Calculated properties

| Formula | Symmetry | System | Method | Result |
|---|---|---|---|---|
| Ni$_{4}$NbWAl$_{6}$ intermetallic | C2/m | - | r²SCAN | density of states within about 0.4 eV of the Fermi level 0.537 states/eV per atom |
| Sn$_{4}$SiGe$_{3}$ | R3m | - | HSE06 | computed band gap 0.0 eV |
| Sc3In2YN6 | P2/m | - | DD-PBE0 | computed smallest direct gap 1.467 eV |
| Cu$_{2}$CdSiS$_{2}$TeSe | P1 | - | PBEsol | hole mass (harmonic mean over directions) 0.267 m_e; shear modulus (Hill average) 26.68 GPa; Young's modulus (Hill average) 71.25 GPa; highest zone-centre vibration of the computed cell 468.2 cm⁻¹; energy of mixing from Cu2CdSiS2Se2 and Cu2CdSiS2Te2 in the C2 structure 6.328 meV/atom; Poisson's ratio (Hill average) 0.335 |
| WInO$_{4}$ (tungsten indium oxide) | P2$_{1}$/c | under uniaxial strain of -1.2% in the [100] direction | r²SCAN | density of states within about 0.4 eV of the Fermi level 0.399 states/eV per atom; energy relative to the unstrained cell 0.800 meV/atom; uniaxial stress, positive in tension -1.730 GPa |
| Zn$_{2}$Y$_{6}$Ga$_{3}$Si (zinc yttrium gallium silicide) | I4mm | - | HSE06 | volume 23 Å³ per atom |
| CuSnTe2 | R-3m | - | r²SCAN | resistivity from phonons at 300 K (in the basal plane) 26.61 μΩ cm; resistivity from phonons at 300 K (along c) 23.66 μΩ cm; electron-phonon coupling constant λ 0.500; electrons' mean free path at 300 K 8.981 nm |
| Mg4STe2Se | Pm | - | TM | mean electron mass 0.24 electron masses |